First-principles data

crystal & symmetry & functional & result \\
\hline
Sr3Ni4Si4 & Immm & r2SCAN & Bader partial charge averaged over Sr sites 1.35 e; Bader partial charge averaged over Ni sites -0.59 e; Bader partial charge averaged over Si sites -0.43 e \\
Tl2PbMnBr6 & R-3 & r2SCAN+U+rVV10 & calculated bandgap 3.06 eV \\
In3Ga11 & Immm & r2SCAN & density of states at the Fermi energy 0.39 per eV per atom \\
NiAu2GaO6 & C2/c & HSE06 & calculated bandgap 2.22 eV \\
Sc2Ir3In & P-3m1 & r2SCAN & formation energy from the elements -0.86 eV per atom \\
ε-VO(PO4) & Cc & r2SCAN & band-gap shift per unit pressure 15.5 meV/GPa; calculated hydrostatic deformation potential of the gap (dE_g/dlnV) -0.65 eV; calculated direct-gap volume deformation potential aV -1.18 eV; modulus of hydrostatic compression 41.8 GPa \\
Tl4Ni7(PO4)6 & Cm & r2SCAN+U shifted to the HSE06 gap & static index of refraction (electronic only) 1.91; electronic part of the relative permittivity (εel) 3.65; refractive index at a wavelength of 589 nm 1.95; double refraction at long wavelengths 0.047; optical anisotropy Δn (589 nm) 0.058; Abbe value 31 \\
C12H24Cl4CuN6O8S2 & P-1 & r2SCAN+rVV10 & Cl 3p orbital occupancy per atom 5.0; normalized first moment of the occupied Cl 3p projected density of states about the VBM -3.92 eV \\